| compound | symmetry | method | result |
|---|---|---|---|
| BaPt2GaSi | P4/nmm | DFT (r2SCAN) | occupation n_5p per Ba atom 5.9; occupied Ba 5p band center relative to the Fermi level -13.18 eV; occupation n_5d per Pt atom 9.1; occupied Pt 5d band center relative to the Fermi level -3.66 eV; occupation n_4s per Ga atom 1.4; occupied Ga 4s band center relative to the Fermi level -6.21 eV |
| Ho4NiGa12 | Im-3m | DFT (r2SCAN) | occupation n_5d per Ho atom 2.4; occupied Ho 5d band center relative to the Fermi level -2.93 eV; occupation n_3d per Ni atom 8.9; occupied Ni 3d band center relative to the Fermi level -2.39 eV; occupation n_4s per Ga atom 1.1; occupied Ga 4s band center relative to the Fermi level -6.49 eV |
| ScPtP | P2_1/m | DFT (r2SCAN) | occupation n_3d per Sc atom 2.0; occupied Sc 3d band center relative to the Fermi level -3.19 eV; occupation n_5d per Pt atom 8.8; occupied Pt 5d band center relative to the Fermi level -4.51 eV; occupation n_3p per P atom 3.9; occupied P 3p band center relative to the Fermi level -5.10 eV |
| Mg3Pd2Ga7 | R-3m | DFT (r2SCAN) | occupation n_4d per Pd atom 9.4; occupied Pd 4d band center relative to the Fermi level -3.61 eV; occupation n_4s per Ga atom 1.1; occupied Ga 4s band center relative to the Fermi level -6.66 eV; occupation n_4p per Ga atom 2.5; occupied Ga 4p band center relative to the Fermi level -4.05 eV |
| ZrCuSi2 | P4/nmm | DFT (r2SCAN) | occupation n_4d per Zr atom 3.3; occupied Zr 4d band center relative to the Fermi level -2.24 eV; occupation n_3d per Cu atom 9.7; occupied Cu 3d band center relative to the Fermi level -3.62 eV; occupation n_3p per Si atom 2.9; occupied Si 3p band center relative to the Fermi level -3.12 eV |
| Rb2PdIBr3 | Amm2 | r2SCAN+rVV10 | occupation n_4p per Br atom 5.5; Br 4p-band center vs. VBM (occupied states) -2.09 eV |
| Hg2UF6 | P-31m | r2SCAN+rVV10 | occupation n_2p per F atom 5.4; occupied F 2p band center relative to the Fermi level -4.42 eV |
| Tm2Co12P7 | P-6 | DFT (r2SCAN) | occupation n_5d per Tm atom 2.5; occupation n_3d per Co atom 7.9; occupied Co 3d band center relative to the Fermi level -2.27 eV; occupation n_3p per P atom 3.7; occupied P 3p band center relative to the Fermi level -5.54 eV |